DFT results

| Formula | Space group | System | Theory | Remark | Result | experiment |
|---|---|---|---|---|---|---|
| beta-GaN | - | - | LDA | - | CBM effective mass 0.17 m_0 | electron mass 0.15 m_e (zincblende, band edge) |
| Zr2VRu3Si3 | Amm2, orthorhombic | - | PBEsol | - | calculated band gap E_g 0.00 eV | - |
| MnFeBr4 | - | 2D form | PBE | - | total density of states (TDOS) at E_F 0.900 states/eV per atom; spin polarization P close to the Fermi level -100 %; largest single-site spin moment (m_max) 4.525 Bohr magnetons | - |
| Ba2ZrPbO6 | P4/mmm, tetragonal | +1% biaxial strain in the (110) plane, other dimensions held | PBEsol | - | calculated smallest valence-to-conduction band gap at the same k-point 1.343 eV | - |
| BaAl2TiO6 | R32, rhombohedral | at 4.5 GPa | PBE | - | unit-cell parameter a 5.301 Å; c-axis lattice parameter 13.34 Å; density ρ 5.143 g/cm3; mean nearest-neighbour distance 1.931 Å | - |
| MnSe | R-3m | +1% biaxial strain in the (0001) plane | HSE06 | doubtful: it includes the strain energy of another functional's geometry | E_strain -1.953 meV per atom | - |
| SnHf2SiO8 | Cmm2, orthorhombic | on the lattice of SnGe2SiO8 | HSEsol | - | calculated band gap E_g 5.36 eV | - |
| Ge3Si | P-4m2, tetragonal | - | PBEsol | - | heat of formation 0.01 eV per atom | - |